Simulation summary

| Crystal | Space group | System | Functional | Result |
|---|---|---|---|---|
| FeCoNi2B4 | Pmm2 | - | DFT (PBE) | lattice constant a 2.919 Å; lattice constant b 2.991 Å; lattice constant c 7.324 Å; density 7.151 g/cm³; mean distance to the nearest neighbour 1.952 Å; shortest distance from Fe to its first shell of neighbours 2.076 Å |
| Si5C3Ge2 | Imm2 | +3% uniaxial strain along [001] | DFT (PBE) | lattice constant a 3.171 Å; lattice constant b 18.07 Å; lattice constant c 4.837 Å; density 3.854 g/cm³; mean distance to the nearest neighbour 2.019 Å; shortest distance from C to its first shell of neighbours 1.915 Å |
| Pb$_{3}$C$_{2}$Ge | P3m1 | - | DFT (PBEsol) | lattice constant a 3.909 Å; lattice constant c 10.11 Å; density 8.918 g/cm³; mean distance to the nearest neighbour 2.359 Å; shortest distance from Ge to its first shell of neighbours 2.648 Å; longest distance from Ge to its first shell of neighbours 2.772 Å |
| Lu$_{5}$Cr$_{6}$In$_{11}$ | Amm2 | - | DFT (PBE) | lattice constant a 4.487 Å; lattice constant b 14.86 Å; lattice constant c 14.83 Å |
| Mg$_{2}$Ag$_{3}$In$_{3}$ | P$\bar{6}$m2 | biaxially strained by -2.4% in the (0001) plane | DFT (PBE) | lattice constant a 6.202 Å; lattice constant c 4.901 Å; density 7.290 g/cm³; mean distance to the nearest neighbour 3.024 Å; shortest distance from Mg to its first shell of neighbours 3.001 Å; longest distance from Mg to its first shell of neighbours 3.101 Å |
| ordered Zn$_{0.5}$Hg$_{0.5}$S$_{0.5}$Se$_{0.5}$ | Pmm2 | biaxially strained by +3% in the (001) plane | DFT (r2SCAN) | lattice constant a 4.162 Å; lattice constant b 4.214 Å; lattice constant c 5.629 Å; density 6.341 g/cm³; mean distance to the nearest neighbour 2.460 Å; shortest distance from Zn to its first shell of neighbours 2.391 Å |
| Ti$_{3}$Co$_{3}$Si$_{2}$Ge | P$\bar{6}$ | biaxially strained by +1% in the (0001) plane | DFT (PBE) | lattice constant a 6.149 Å; lattice constant c 3.663 Å; density 6.217 g/cm³; mean distance to the nearest neighbour 2.431 Å; shortest distance from Ti to its first shell of neighbours 2.567 Å; longest distance from Ti to its first shell of neighbours 3.234 Å |
| TiMo | Cmmm | - | DFT (PBE) | lattice constant a 3.174 Å; lattice constant b 4.667 Å; lattice constant c 4.305 Å; density 7.489 g/cm³; mean distance to the nearest neighbour 2.674 Å; shortest distance from Ti to its first shell of neighbours 2.674 Å |
| AuIn$_{2}$Sn$_{2}$ | C2/c | ε_[001] = +2.4%, uniaxial | DFT (PBE) | lattice constant a 6.679 Å; lattice constant b 11.75 Å; lattice constant c 6.691 Å; density 8.414 g/cm³; mean distance to the nearest neighbour 2.902 Å; shortest distance from Sn to its first shell of neighbours 2.877 Å |
| AuCuSn$_{2}$ | Pmma | - | DFT (PBEsol) | lattice constant a 5.327 Å; lattice constant b 4.216 Å; lattice constant c 7.311 Å; density 10.07 g/cm³; mean distance to the nearest neighbour 2.674 Å; shortest distance from Au to its first shell of neighbours 2.664 Å |
| ordered Ta$_{0.25}$Nb$_{0.75}$O$_{2}$ | Cmmm | biaxially strained by +1% in the (001) plane | DFT (PBEsol) | lattice constant a 7.021 Å; lattice constant b 7.031 Å; lattice constant c 5.728 Å; density 6.902 g/cm³; mean distance to the nearest neighbour 2.024 Å; shortest distance from O to its first shell of neighbours 2.014 Å |
| ordered W$_{0.25}$Mo$_{0.75}$S$_{2}$ | P$\bar{6}$m2 | - | PBE+D3(BJ) | lattice constant a 3.149 Å; lattice constant c 24.17 Å; density 5.824 g/cm³; mean distance to the nearest neighbour 2.401 Å; shortest distance from S to its first shell of neighbours 2.399 Å; longest distance from S to its first shell of neighbours 2.407 Å |